Computed values

formula; symmetry; system; functional; remark; result
a-Ta3N5; -; reaction Ta-N + H2 → Ta-H + H-N of one molecule with one Ta-N bond, mean of representative bonds, n = 3; PBE0-D3(BJ) on r²SCAN+rVV10 geometries; "the same calculation in r2SCAN+rVV10 missed its lab check on reaction energies; a learned potential made the glass; the search is unsure in glasses with a metal; many such bonds gave no path; at some sites the attacked bond doesn't fully break"; reaction energy (from the free gas and the empty glass, negative if favourable) 0.54 eV
InGaZnO4 (IGZO); P2/m; tungsten–lithium defect pair (W_In–Li_Zn), Ga and Zn ordered in rows, charge 0, spin 1, on the In site with 6 O at a mean 2.19 Å, about C1 symmetry, nucleus: W with 6 O at 1.98 to 2.13 Å, part of the defect and with the most spin; r²SCAN on HSE06 geometries; sensitive to the k-mesh; net spin on the atom (in its Voronoi cell) 1.485 electrons
non-crystalline Ga-Zn oxide of metal composition Ga:Zn = 1:2; -; "O atom (bonded to 1 Ga and 2 Zn; to 1 Ga and 3 Zn without the defect; 2.91 Å from the defect) at an O vacancy holding one H (charge -1; as H on metal; the missing O was bonded to 2 Ga and 1 Zn; nearest metals Zn at 1.8 Å, Ga at 1.9 Å, Ga at 2.1 Å, Zn at 2.7 Å and Ga at 3.4 Å)"; HSE06 on r²SCAN geometries; "such values missed their lab check; a learned potential made the glass; metals trap two of the electrons, and in HSE06 such forms are almost never as stable as charge +1; the sign means little, as η is near 1"; quadrupole coupling C_Q of ¹⁷O 3.45 MHz
substrate-free Hf0.5Zr0.5O2 film with a thickness of 6 cation layers, cut parallel to the (001) plane of the polar Pca21 crystal; -; P along c, Hf and Zr in alternate planes, 1×2 periodicity, 2 OH⁻ on the positive polar surface and 2 H⁺ on the negative polar surface, doping 1 Zn_Hf and 1 V_O per 53 Å², dopant sites in the central layers; r²SCAN on r²SCAN+rVV10 geometries; "not checked against measurements; the doped film is only metastable; includes a rearrangement of a face; sensitive to the arrangement of H; its sign can depend on which middle layer the dopants took"; change on doping in the vacuum-level step (polarization's positive face minus polarization's negative face) -0.33 eV